Task: estimate the transition-state theory on rev-vdW-DF2//r²SCAN+rVV10 result for the reaction SiH3(NiPr2) → SiH2(NiPr2)* + H* (SiH3(NiPr2) = (diisopropylamino)silane) at a full inhibitor layer of (dimethylamino)trimethylsilane (bound by SiMe3(NMe2) → SiC5H14N* + ½ H2; 2.0 per nm²), less one molecule per cell, on bare W(110) (1.48 nm² cell, gas at 10 Pa) (remark: not checked against measurements; assumes that the H is carried off; with estimated vibrations).
Answer: log10 of the net rate per site in s⁻¹ at 150 °C, ignoring competing reactions 4.3, log10 of the net rate per site in s⁻¹ at 250 °C, ignoring competing reactions 4.3 and log10 of the net rate per site in s⁻¹ at 350 °C, ignoring competing reactions 4.3

Task: estimate the transition-state theory on rev-vdW-DF2//r²SCAN+rVV10 result for the reaction HfCp(NMe2)3 → Hf(C5H5)(NMe2)2* + NMe2* (HfCp(NMe2)3 = (cyclopentadienyl)tris(dimethylamido)hafnium) at a full inhibitor layer of butanethiol (bound by BuSH → C4H9S* + ½ H2; 5.7 per nm²) on bare Ru(0001) surface (1.57 nm² cell, gas at 10 Pa) (remark: not checked against measurements; a surface atom is drawn up, over an unknown barrier; from a constrained structure, not a true saddle; the final products' energy is unknown; the inhibitors move aside, over an unknown barrier; with estimated vibrations).
Answer: log10 of the net rate per site in s⁻¹ at 150 °C, ignoring competing reactions -100.8, log10 of the net rate per site in s⁻¹ at 250 °C, ignoring competing reactions -82.9 and log10 of the net rate per site in s⁻¹ at 350 °C, ignoring competing reactions -70.7

Task: estimate the transition-state theory on rev-vdW-DF2//r²SCAN+rVV10 result for the reaction O-H* + IiPr → O* and (IiPr·H)* (IiPr = 1,3-diisopropylimidazol-2-ylidene) on model SiOCH: methylated a-SiO2, 2.8 Si-CH3 nm⁻², 1.4 OH nm⁻² (1.45 nm² cell, gas at 10 Pa) (remark: this method missed its lab check on sticking probabilities; no saddle was found; one patch of a glass that a learned potential made; the product can fall back, so it assumes a further step that takes 1 s; the slab may have a lower form).
Answer: log10 of the net rate per site in s⁻¹ at 150 °C, ignoring competing reactions 2.1, log10 of the net rate per site in s⁻¹ at 250 °C, ignoring competing reactions -1.2, log10 of the net rate per site in s⁻¹ at 350 °C, ignoring competing reactions -3.4 and log10 of the net rate per site in s⁻¹ at 450 °C, ignoring competing reactions -5.0

Q: What does transition-state theory on rev-vdW-DF2//r²SCAN+rVV10 give for the reaction [C5H7O2]* + RuCp2 → C5H5* + [C5H7O2]Ru(C5H5)* (RuCp2 = bis(cyclopentadienyl)ruthenium) at a full inhibitor layer of acetylacetone (enol) (bound by Hacac → C5H7O2* + ½ H2; 3.4 per nm²) on bare TiN(100) (1.78 nm² cell, gas at 10 Pa) (remark: not checked against measurements; from a constrained structure, not a true saddle; the final products' energy is unknown; with estimated vibrations)?
A: The log10 of the net rate per site in s⁻¹ at 150 °C, ignoring competing reactions is -66.8, the log10 of the net rate per site in s⁻¹ at 250 °C, ignoring competing reactions is -54.0 and the log10 of the net rate per site in s⁻¹ at 350 °C, ignoring competing reactions is -45.2.

Q: What does transition-state theory on HSE06-D3(BJ)//r²SCAN+rVV10 give for the reaction N-H* + MoO2Cl2 → N-MoO2Cl* + HCl at a full inhibitor layer of pinacolborane (bound by HBpin + H* → BC6H12O2* + H2; 1.7 per nm²) on amorphous Si3N4 with 4.3 NH2 and 4.3 NH per nm² (1.16 nm² cell, gas at 10 Pa) (remark: not checked against measurements; an unconfirmed saddle; its edge-sharing tetrahedra may be unusually reactive; one patch of a glass that a learned potential made; the slab has a lower form; with estimated vibrations)?
A: The log10 of the net rate per site in s⁻¹ at 250 °C, ignoring competing reactions is -4.1, the log10 of the net rate per site in s⁻¹ at 400 °C, ignoring competing reactions is -3.5 and the log10 of the net rate per site in s⁻¹ at 550 °C, ignoring competing reactions is -3.1.

Q: What does transition-state theory on optB88-vdW//r²SCAN+rVV10 give for the reaction O-H* + MoCl5 → O-MoCl4* + HCl at a full inhibitor layer of butylsilane (bound by SiH3(nBu) + H* → SiC4H11* + H2; 2.7 per nm²) on amorphous Al2O3 with 7.2 OH per nm² (1.11 nm² cell, gas at 10 Pa) (remark: not checked against measurements; an unconfirmed saddle; one patch of a glass that a learned potential made; the separated products may be too high; the slab has a lower form; with estimated vibrations)?
A: The log10 of the net rate per site in s⁻¹ at 250 °C, ignoring competing reactions is -3.5, the log10 of the net rate per site in s⁻¹ at 400 °C, ignoring competing reactions is -3.3 and the log10 of the net rate per site in s⁻¹ at 550 °C, ignoring competing reactions is -3.1.

Task: estimate the transition-state theory on r²SCAN+rVV10 result for the reaction Hf(NMe2)4 → HfC8H24N4(H)* (in which the surface's O-H bond parts, with what it took from the surface in brackets; Hf(NMe2)4 = tetrakis(dimethylamido)hafnium) at a full inhibitor layer of hexanethiol (bound by HexSH + OH* → C6H13S* + H2O; 4.2 per nm²) on amorphous HfO2 surface bearing 6.7 OH groups per nm² (1.19 nm² cell, gas at 10 Pa) (remark: not checked against measurements; one patch of a glass that a learned potential made; other bonds change too; the product can fall back, so it assumes a further step that takes 1 s; with estimated vibrations).
Answer: log10 of the net rate per site in s⁻¹ at 150 °C, ignoring competing reactions -20.6, log10 of the net rate per site in s⁻¹ at 250 °C, ignoring competing reactions -18.5 and log10 of the net rate per site in s⁻¹ at 350 °C, ignoring competing reactions -18.7

Q: What does transition-state theory on r²SCAN+rVV10 give for the reaction Ru(EtCp)2 → C14H17Ru* + H* (by C-H scission; Ru(EtCp)2 = bis(ethylcyclopentadienyl)ruthenium) on bare Cu(111) (0.88 nm² cell, gas at 10 Pa) (remark: this method missed its lab check on sticking probabilities; assumes that the H is carried off; crowded by its periodic images; with estimated vibrations)?
A: The log10 of the net rate per site in s⁻¹ at 150 °C, ignoring competing reactions is 1.4, the log10 of the net rate per site in s⁻¹ at 250 °C, ignoring competing reactions is 1.3, the log10 of the net rate per site in s⁻¹ at 350 °C, ignoring competing reactions is 1.0 and the log10 of the net rate per site in s⁻¹ at 450 °C, ignoring competing reactions is 0.9.